First-principles data

We ran HISS + one-dimensional multiphonon theory with HSE06 coupling on Os on Zr's site in monoclinic ZrO2 (P21/c) (net spin 1 μB at charge +3 and 2 μB at charge +2) (remark: the host also self-traps holes; other routes probably dominate; the repulsion is overstated; such values missed their lab check badly, and real capture can be far faster) and found that its direct multiphonon capture cross-section at 300 K (hole capture at charge +2) is 1.6e-21 cm². When interstitial Ge in diamond cubic Si (Fd-3m) (net spin 1 μB at charge +1 and 0 μB at charge 0, in a metastable form at charge 0) is calculated with DD-r²SCAN + one-dimensional multiphonon theory with HSE06 coupling (remark: one charge is never the lowest (negative U); the carrier changes its orbital on the way; one vibration describes it poorly; from an extrapolated curve; near or past the s-wave limit, so it only shows fast capture; such values missed their lab check badly, and real capture can be far faster), the direct multiphonon capture cross-section at 300 K (electron capture at charge +1) is 3.2e-13 cm². We ran DD-r²SCAN + one-dimensional multiphonon theory with HSE06 coupling on a Br-for-O substitution (BrO) in monoclinic HfO2 (P2_1/c) (3-fold Hf-coordinated O site, mean distance 2.08 Å, total magnetic moment 1 μB for q = 0 and 0 μB for q = -1) (remark: near or past the s-wave limit, so it only shows fast capture; such values missed their lab check badly, and real capture can be far faster) and found that its direct multiphonon capture cross-section at 300 K (electron capture at charge 0) is 7.5e-14 cm². We ran DD-r²SCAN + one-dimensional multiphonon theory with HSE06 coupling on Fe on Ga's site in wurtzite GaN (P63mc) (net spin 5 μB at charge 0 and 4 μB at charge -1) (remark: this level is far from its measurements; other routes probably dominate; such values missed their lab check badly, and real capture can be far faster) and found that its direct multiphonon capture cross-section at 300 K (electron capture at charge 0) is 4.6e-20 cm². We ran r²SCAN + one-dimensional multiphonon theory with HSE06 coupling on an Ir-for-Si substitution (IrSi) in 4H-SiC (h configuration on the Si sublattice, M(q = +1) = 0 μ_B, M(q = 0) = 1 μ_B) (remark: other routes probably dominate; such values missed their lab check badly, and real capture can be far faster) and found that its direct multiphonon capture cross-section at 300 K (hole capture at charge 0) is 1e-22 cm². When a W-for-Ga substitution (WGa) in ZnGaInO4 (P2/m) (ordered cations, spin moment of 0 μB in the +3 charge state and 1 μB in the +2 charge state) is calculated with r²SCAN + one-dimensional multiphonon theory with HSE06 coupling (remark: the repulsion is overstated; such values missed their lab check badly, and real capture can be far faster), the direct multiphonon capture cross-section at 300 K (hole capture at charge +2) is 4.5e-24 cm². When Al on In's site in bixbyite In2O3 (Ia-3) (on the In site with 6 O neighbours at a mean 2.19 Å, net spin 1 μB at charge +1 and 0 μB at charge 0, in a metastable form at charge 0) is calculated with r²SCAN + one-dimensional multiphonon theory with HSE06 coupling (remark: the host also self-traps holes; from an extrapolated curve; such values missed their lab check badly, and real capture can be far faster), the direct multiphonon capture cross-section at 300 K (hole capture at charge 0) is 9.6e-18 cm². We ran HSE06 + one-dimensional multiphonon theory on P on Al's site in alpha-Al2O3 (R-3c) (net spin 1 μB at charge -3 and 0 μB at charge -4) (remark: one charge is never the lowest (negative U); an unsure charge correction; the repulsion is overstated; such values missed their lab check badly, and real capture can be far faster) and found that its direct multiphonon capture cross-section at 300 K (electron capture at charge -3) is 1.4e-22 cm², its direct multiphonon capture cross-section at 150 K (electron capture at charge -3) is 1.1e-24 cm², its direct multiphonon capture cross-section at 450 K (electron capture at charge -3) is 1.5e-21 cm², its direct multiphonon capture coefficient at 300 K (electron capture at charge -3) is 2.6e-15 cm³/s and its activation energy of the capture cross-section near 300 K (electron capture at charge -3) is 0.17 eV. When a N interstitial (N_i) in β-Si3N4 (μ_tot(q = -2) = 1 μB, μ_tot(q = -3) = 0 μB, q = -3 in a metastable atomic configuration) is calculated with DD-r²SCAN + one-dimensional multiphonon theory with HSE06 coupling (remark: one charge is never the lowest (negative U); the repulsion is overstated; depends on where the coupling is taken; such values missed their lab check badly, and real capture can be far faster), the direct multiphonon capture cross-section at 300 K (electron capture at charge -2) is 1.3e-21 cm². When a Sn-for-Si substitution (SnSi) in α-quartz SiO2 (total spin moment of 0 μB in the 0 charge state and 1 μB in the -1 charge state) is calculated with HISS + one-dimensional multiphonon theory with HSE06 coupling (remark: the same atoms are lower as another defect; one vibration describes it poorly; near or past the s-wave limit, so it only shows fast capture; such values missed their lab check badly, and real capture can be far faster), the direct multiphonon capture cross-section at 300 K (electron capture at charge 0) is 5.4e-13 cm². We ran r²SCAN + one-dimensional multiphonon theory with HSE06 coupling on a N-for-Si substitution (NSi) in zinc-blende Si0.5Ge0.5 (F-43m) (atomically ordered alloy, net magnetization 1 μB/cell (q = 0), 0 μB/cell (q = -1), metastable structure at q = -1) (remark: the same atoms are lower as another defect; other routes probably dominate; such values missed their lab check badly, and real capture can be far faster) and found that its direct multiphonon capture cross-section at 300 K (electron capture at charge 0) is 1.8e-16 cm². When a H interstitial (H_i) in AlN (μ_tot(q = +1) = 0 μB, μ_tot(q = 0) = 1 μB, q = +1 in a metastable atomic configuration) is calculated with HSE06 + one-dimensional multiphonon theory (remark: one charge is never the lowest (negative U); the carrier changes its orbital on the way; one vibration describes it poorly; from an extrapolated curve; other routes probably dominate; such values missed their lab check badly, and real capture can be far faster), the direct multiphonon capture cross-section at 300 K (electron capture at charge +1) is 6.8e-15 cm², the direct multiphonon capture cross-section at 150 K (electron capture at charge +1) is 1.3e-14 cm², the direct multiphonon capture cross-section at 450 K (electron capture at charge +1) is 5e-15 cm², the direct multiphonon capture coefficient at 300 K (electron capture at charge +1) is 1.4e-07 cm³/s and the activation energy of the capture cross-section near 300 K (electron capture at charge +1) is -0.02 eV. When a Ga vacancy defect (VGa) in monoclinic Ga2O3 (4-fold O-coordinated Ga site, mean distance 1.84 Å, total magnetic moment 2 μB for q = -1 and 1 μB for q = -2, metastable configuration for q = -1) is calculated with r²SCAN + one-dimensional multiphonon theory with HSE06 coupling (remark: one charge is never the lowest (negative U); from an extrapolated curve; such values missed their lab check badly, and real capture can be far faster), the direct multiphonon capture cross-section at 300 K (electron capture at charge -1) is 7.7e-22 cm².